Simulation summary

We ran HSE06 on Cr$_{\mathrm{Fe}}$ in FePd$_5$Au$_2$ (I4/mmm) (1 out of 4) and found that its D(E) averaged from about 0.4 eV below to about 0.4 eV above E$_F$ is 0.442 states/eV per atom, its spin polarisation near the Fermi level is -16.03 % and its largest on-site spin moment is 3.879 Bohr magnetons. We ran HISS on Fe substituting for Hg in Cu2HgSiS4 (Pmn21) (1 in 4) and found that its computed largest energy gap near the Fermi level is 2.476 eV, its computed E$_{gap}$ (HOMO-LUMO) is 2.476 eV, its net spin magnetization integrated over the cell is 4 Bohr magnetons and its largest on-site spin moment is 3.608 Bohr magnetons. When neutral V$_{\mathrm{S}}$ (site 3 of 3) in Ni$_2$GaS$_3$ (Cc) (36 atoms/cell) is calculated with PBEsol, the D(E) averaged from about 0.4 eV below to about 0.4 eV above E$_F$ is 0.812 states/eV per atom. When the (10-10) surface of LiInSe2 (R-3m) (6.7 Å film) is calculated with HSE06, the CBM depth below vacuum is 4.22 eV. We ran r2SCAN+rVV10 on W$_{\mathrm{Ti}}$ (next to 8 Ga and 4 Ti) in Ti$_3$Ga$_5$ (Pmmm) (1 out of 12) (remark: doubtful: it includes the strain energy of another functional's geometry) and found that its ΔE$_{sub}$ is 1.34 eV. When CoIn$_6$ (P4/mmm) is calculated with r²SCAN, the D(E) averaged from about 0.4 eV below to about 0.4 eV above E$_F$ is 0.580 states/eV per atom. We ran HSEsol on a (001) film of SrIrIn$_2$ (~8 Å thick) (remark: doubtful: this k-mesh is coarse for a metal) and found that its work function Φ is 3.60 eV. When ordered PbS$_{0.75}$Se$_{0.25}$(010) (P2$_1$/m) (4.2 Å slab) is calculated with PBEsol, the VBM depth below vacuum is 4.84 eV.